First-principles data

| Crystal | Symmetry | Case | Functional | Remark | Result |
|---|---|---|---|---|---|
| monoclinic HfO2 | P21/c | Si on Hf's site next to Zr on Hf's site, charge -1, spin 1/2, about C1 symmetry, nucleus: O with 1 Si at 1.67 Å and 2 Hf at 2.11 to 2.19 Å, 1.67 Å from the atom with the most spin | DD-PBE0 on HSE06 geometries | - | ¹⁷O isotropic hyperfine coupling constant -63.7 MHz; axial component of the ¹⁷O hyperfine tensor, (A∥ − A$_{iso}$)/2 -8.69 MHz; ¹⁷O C$_Q$ -3.34 MHz; atomic spin population (Voronoi partitioning) 0.053 electrons |
| O-vacancy–2H complex near the interface of a Si$_4$O$_5$N$_2$ overlayer on Si(001) | - | z = 1.5 Å into amorphous Si$_4$O$_5$N$_2$, with z = 0 at interface 1 | HISS | one site in one model; not checked against measurements | E$_B$ (positive = exothermic binding) from 2 atomic H, same charge 0 on both sides of the reaction 4.81 eV; energy released on binding 2 free H atoms, E$_F$ = E$_{VBM}$ of Si 4.81 eV; energy gained on binding 2 isolated hydrogen atoms, Fermi level at mid-gap of Si 4.81 eV; dissociation energy into 2 free H atoms, Fermi level at the CBM of Si 4.81 eV |
| Zr | P63/mmc | Ir migration by the vacancy mechanism, on Zr's site, paired with a vacancy of Zr | r²SCAN | not checked against measurements | E$_m$ in the (001) plane 1.02 eV; upper bound on the migration barrier for three-dimensional diffusion 1.20 eV; energy of the highest solute–vacancy exchange transition state above the lowest-energy solute–vacancy pair 1.02 eV; solute–vacancy binding energy (positive = attractive) 0.24 eV |
| a shorted capacitor of polar (Pca21) Hf0.5Zr0.5O2 (001) between Mo(110) electrodes | - | 8 cation planes thick, ordered alloy, bcc Mo strained to fit the film, abrupt single-domain model, polarization counted from cubic fluorite, with Sc in place of all the outermost cations and 1/2 O removed for each outermost cation at its top interface, at the bottom electrode | PBEsol on r²SCAN+rVV10 geometries | the same calculation in r2SCAN+rVV10 missed its lab check; includes any change in the interface's bonding | Φ$_n$(P away from electrode) − Φ$_n$(P toward electrode) 0.00 eV |